Calculated properties

bcc indium by PBE → calculated density 6.863 g cm⁻³, average nearest-neighbour interatomic distance 3.305 angstrom, length of lattice vector a 3.816 angstrom, closest interatomic contact involving indium 3.305 angstrom; vs measured: In (I4/mmm): density 7.25 g/cm³ (288 to 293 K)
ScGa2Al2N5 (scandium gallium aluminum nitride) (space group R3m, No. 160) by PBEsol → calculated density 4.428 g cm⁻³, average nearest-neighbour interatomic distance 1.933 angstrom, length of lattice vector a 3.189 angstrom, unit cell dimension c 39.40 angstrom, average Ga-site bond length (4 nearest neighbors) 1.955 angstrom
niobium phosphide (space group P-6m2, No. 187) by PBEsol → calculated density 6.608 g cm⁻³, average nearest-neighbour interatomic distance 2.523 angstrom, length of lattice vector a 3.291 angstrom, unit cell dimension c 3.320 angstrom, average Nb-site bond length (6 nearest neighbors) 2.523 angstrom; vs measured: NbP (tetragonal, I41md): density 6.5 g/cm³ (298 K)
ordered Na0.5Li0.5Te (space group P3m1, No. 156) by PBEsol → calculated density 4.232 g cm⁻³, average nearest-neighbour interatomic distance 2.956 angstrom, length of lattice vector a 4.760 angstrom, unit cell dimension c 11.40 angstrom, mean first-shell distance at the Te site 2.846 angstrom
HfMoTiN3 (hafnium molybdenum titanium nitride) (space group Imm2, No. 44) by PBEsol → calculated density 9.864 g cm⁻³, average nearest-neighbour interatomic distance 2.134 angstrom, length of lattice vector a 3.044 angstrom, unit-cell parameter b 4.335 angstrom, unit cell dimension c 9.296 angstrom, average Mo-site bond length (6 nearest neighbors) 2.200 angstrom
zinc-blende CdSe (space group F-43m), -0.5% uniaxial strain along [110] by LDA → calculated density 5.846 g cm⁻³, average nearest-neighbour interatomic distance 2.603 angstrom, shortest bond length from Se to its first coordination sphere 2.603 angstrom, largest Se–ligand distance in the first coordination shell 2.604 angstrom, average strain perpendicular to the loading direction 0.181 %; vs measured: unstrained CdSe (zincblende, F-43m): density 5.74 g/cm³ (300 K)
SmO (space group F-43m), at 12 GPa by PBE → calculated density 7.680 g cm⁻³, average nearest-neighbour interatomic distance 2.269 angstrom, closest interatomic contact involving samarium 2.269 angstrom
In2B2N3P (space group P3m1, No. 156) by PBE+D3(BJ) → calculated density 5.129 g cm⁻³, average nearest-neighbour interatomic distance 2.002 angstrom, length of lattice vector a 2.700 angstrom, unit cell dimension c 16.63 angstrom, mean first-shell distance at the In site 2.684 angstrom